First-principles data

Crystal & System & Functional & Remark & Result \\
\hline
fluorinated monoclinic HfO2(001), with 7.6 bridging F per nm², then modified (added HF: 0.9 per nm²) & recoil ejection of F from the surface, outward normal impulse on an outermost fluorine atom bound to 1 surface hafnium atom, 1.06 nm² simulation cell at 0 K & RPBE on r²SCAN geometries & not checked against measurements & energy cost of removing a neutral fluorine atom with all atomic positions fixed 6.90 eV \\
Si0.5Ge0.5(100)-(2×1), with one H on each dimer atom, then modified (added O: 3.3 per nm²) & recoil ejection of SiO2 from the surface, kick along the outward normal to the group SiO2 as a whole with ligands that it shared with its neighbours, which has 1 Si-Ge, 1 Si-O and 2 O-Si bonds to the surface and whose Si lies 2.69 Å below the highest atom, 1.22 nm² cell at 0 K & RPBE on r²SCAN geometries & not checked against measurements & ΔE for removal of neutral SiO2 to infinity (all atoms frozen) 11.10 eV \\
Si(100)-(2×1), with one H on each dimer atom, then modified (H replaced by I: 6.8 per nm²) & recoil ejection of SiI from the surface, kick along the outward normal to the group SiI as a whole, which has 3 Si-Si bonds to the surface and whose Si lies 2.45 Å below the highest atom, 1.18 nm² cell at 0 K & HSE06 on r²SCAN geometries & the same calculation in r2SCAN missed its lab check on differences between elements' cohesive energies & ΔE for removal of neutral SiI to infinity (all atoms frozen) 5.96 eV \\
pristine Al(110) after an uptake of 17.8 F atoms nm⁻² & recoil ejection of F from the surface, outward normal impulse on an outermost fluorine atom bound to the surface via 2 aluminum neighbors, 0.90 nm² simulation cell at 0 K & RPBE on r²SCAN geometries & the same calculation in r2SCAN missed its lab check on differences between elements' cohesive energies & energy cost of removing a neutral fluorine atom with all atomic positions fixed 7.38 eV \\
clean Ge(100)-p(2×2) buckled-dimer surface after addition of 0.8 HCl per nm² & recoil ejection of GeCl from the surface, center-of-mass impulse on GeCl along the outward normal, with its Ge atom 2.04 Å below the highest atom and 3 Ge-Ge bonds to the substrate, cell area 1.28 nm², T = 0 K & r2SCAN meta-GGA & this method missed its lab check on differences between elements' cohesive energies & ΔE for removal of neutral GeCl to infinity (all atoms frozen) 4.86 eV \\